First-principles data

Crystal & Symmetry & System & Functional & Result \\
\hline
InB3P3Sb & R3m & - & PBEsol & lowest optical phonon at the zone centre (negative if imaginary) 51.29 cm⁻¹ \\
ZrTiO4Br4 & C2 & - & r²SCAN+D3(BJ) & lowest optical phonon at the zone centre (negative if imaginary) 69.46 cm⁻¹ \\
CsTlO2 & R-3m & under biaxial strain of -2.25% in the (0001) plane, other dimensions fixed & r²SCAN+D3(BJ)-ATM & lowest optical phonon at the zone centre (negative if imaginary) 56.54 cm⁻¹; mean electronic relative permittivity 4.995; long-wavelength refractive index (mean over directions) 2.235 \\
anti-CdI2-type Ti2O & P-3m1 & +4.5% shear strain between [11-20] and [1-100] & HSE06 & lowest optical phonon at the zone centre (negative if imaginary) 174.0 cm⁻¹ \\
WPtAg & P4/nmm & (001) plane strained biaxially by +1.2% & PET-OMat-S (machine-learned potential) & lowest optical phonon at the zone centre (negative if imaginary) 30.81 cm⁻¹ \\
Mg2Zn3Al & R-3m & -0.8% biaxial strain in the (0001) plane & HSE06 & lowest optical phonon at the zone centre (negative if imaginary) 73.68 cm⁻¹ \\
HfIr2Zn & P4/mmm & - & HSE06 & lowest optical phonon at the zone centre (negative if imaginary) 125.3 cm⁻¹ \\
ScGeTe3 & P-31m & - & LDA & lowest optical phonon at the zone centre (negative if imaginary) 56.70 cm⁻¹ \\